First-principles data

Q: What does HSE06@PBE give for Sn3S5Se in P3m1?
A: The theoretical maximum bandgap in the neighbourhood of the Fermi energy is 1.464 eV and the theoretical highest occupied to lowest unoccupied eigenvalue gap is 1.464 eV.

Q: What does LAK give for Cd substituting for In in InPS4 in I-4 (1 in 5) (remark: doubtful: the moment doesn't fit the electron count, so bands are partly filled on this k-mesh)?
A: The net spin magnetisation per cell is 0.637 Bohr magnetons and the largest local spin magnetic moment μ_spin is 0.046 Bohr magnetons.

Task: estimate the GGA-PBE result for C substituting for P (site 4 of 8) in In2GaAlP4 in Cm (12.5% C).
Answer: theoretical maximum bandgap in the neighbourhood of the Fermi energy 1.058 eV and theoretical highest occupied to lowest unoccupied eigenvalue gap 0.000 eV
Experimentally, undoped Al0.25Ga0.25In0.5P (alloy, F-43m) has a band gap of 2.25 eV (disordered alloy, at direct-indirect crossover composition).

Task: estimate the revPBE+D3(BJ) result for the (010) surface of In4AlP3Sb2 in Cm (6.4 Å film) (remark: doubtful: it includes the strain energy of another functional's geometry).
Answer: surface formation energy 0.81 J/m^2

Q: What does GGA-PBEsol give for a (110)-oriented TiVGe2Si2 surface in F222 (8.4 Å thick film)?
A: The electron work function is 4.18 eV.

Task: estimate the LDA result for Se-site Sb in InGaSSe in P-6m2 (substituted fraction x = 1/8) (remark: doubtful: the moment doesn't fit the electron count, so bands are partly filled on this k-mesh).
Answer: net spin magnetisation per cell 0.556 Bohr magnetons and largest local spin magnetic moment μ_spin 0.050 Bohr magnetons

Q: What does RPBE give for a (001)-oriented delta-hafnium mononitride surface (13.6 Å thick film)?
A: The electron work function is 1.81 eV.
Experimentally, HfN (Fm-3m) has a work function of 3.7 eV.

Q: What does HSE give for a 2D sheet of rhombohedral chromium trichloride (2-layer-thick film)?
A: The ionization energy is 8.44 eV.